DFT results

compound & symmetry & system & method & remark & result \\
\hline
tetragonal ZrO2 & - & tungsten at an interstitial site & r2SCAN with HSE06 band edges & a lower state may be missing; such peaks were too low in GaN & emission peak energy for radiative electron capture in charge state +3 2.14 eV \\
3C-SiC & F-43m & silver-for-silicon substitution & r2SCAN with HSE06 band edges & such peaks were too low in GaN & vertical emission energy for radiative hole capture by the -1 state 1.55 eV \\
B-Nb2O5 & C2/c & Mo on Nb's site & r2SCAN with HSE06 band edges & such peaks were too low in GaN & vertical emission energy for radiative hole capture by the 0 state 2.37 eV \\
Hf1 O4 Zr1 & Cmmm & bismuth-for-zirconium substitution & r2SCAN with HSE06 band edges & such peaks were too low in GaN; this method missed its lab check on levels & emission peak energy for radiative electron capture in charge state +1 2.08 eV \\
ScAl7N8 & Cm & interstitial W, an ordered alloy & r2SCAN with HSE06 band edges & a lower state may be missing; such peaks were too low in GaN & vertical emission energy for radiative hole capture by the +1 state 2.38 eV \\
quartz (SiO2) & P3_221 & vanadium-for-silicon substitution & r2SCAN with HSE06 band edges & such peaks were too low in GaN; this method missed its lab check on levels & emission peak energy for radiative electron capture in charge state +1 3.28 eV \\
2H-MoS2 & P6_3/mmc & gadolinium-for-molybdenum substitution & r2SCAN+rVV10 with HSE06 band edges & not converged with the cell's size; the carriers may be the host's own; such peaks were too low in GaN; this method missed its lab check on levels & emission peak energy for radiative electron capture in charge state 0 1.27 eV \\
wurtzite GaN & P6_3mc & mercury-for-gallium substitution & r2SCAN with HSE06 band edges & such peaks were too low in GaN; this method missed its lab check on levels & emission peak energy for radiative electron capture in charge state 0 1.96 eV \\
wurtzite ZnO & P63mc & interstitial Co & r2SCAN with HSE06 band edges & a lower state may be missing; such peaks were too low in GaN & vertical emission energy for radiative hole capture by the +1 state 0.65 eV \\
CuAu-I GaAlAs2 & - & ruthenium at an interstitial site, alloy with an ordered atomic arrangement & r2SCAN with HSE06 band edges & a lower state may be missing; such peaks were too low in GaN & emission peak energy for radiative electron capture in charge state +1 0.88 eV \\
trigonal Te & - & chromium at an interstitial site & r2SCAN+rVV10 with HSE06 band edges & an unsure finite-size correction; a lower state may be missing; a charge may not be stable; such peaks were too low in GaN; this method missed its lab check on levels & emission peak energy for radiative electron capture in charge state +2 0.29 eV \\
rutile SnO2 & P42/mnm & interstitial Ta & r2SCAN with HSE06 band edges & a lower state may be missing; an unsure finite-size correction; such peaks were too low in GaN & vertical emission energy for radiative hole capture by the +3 state 1.15 eV \\